Calculated properties

[DFT-PBEsol] PbSn2Mg2Te5 [I4mm] (remark: doubtful: the gap is so narrow that the bands may be inverted): harmonic average of the effective mass of holes over crystal directions = 0.113 m₀
[DFT-r2SCAN] monoclinic Sr₄Ca₂SnGeS₈ [#12]: harmonic average of the effective mass of holes over crystal directions = 0.735 m₀
[r2SCAN+D3(BJ)] monoclinic C₁₀H₁₀Br₆IN₂P [#12] (remark: doubtful): harmonic average of the effective mass of holes over crystal directions = 1.362 m₀
[TASK] tetragonal AuIn₃P₂Te₂ [#115] (remark: doubtful: the gap is so narrow that the bands may be inverted): harmonic average of the effective mass of holes over crystal directions = 0.081 m₀
[GLLB-SC] cubic BeHg₃S₄ [#215]: harmonic average of the effective mass of holes over crystal directions = 0.946 m₀
[DFT-r2SCAN] tetragonal ZnCdSi₂As₄ [#82]: harmonic average of the effective mass of holes over crystal directions = 0.203 m₀
[DFT (LDA)] monoclinic C₈H₁₂ [#15], under an applied pressure of 4 GPa: harmonic average of the effective mass of holes over crystal directions = 4.517 m₀
[DFT-PBEsol] monoclinic MgZn₃Cd₂S₂Se₄ [#8]: harmonic average of the effective mass of holes over crystal directions = 0.306 m₀